First-principles data

Crystal, Space group, Method, Interband ε2 at 0.5 eV, Interband ε2 at 0.75 eV, Interband ε2 at 1 eV, Interband ε2 at 1.25 eV, Interband ε2 at 1.5 eV, Interband ε2 at 2 eV
Ca3MgIn2, "P4/mmm, #123", r²SCAN, 50, 23, 21, 15, 11, 12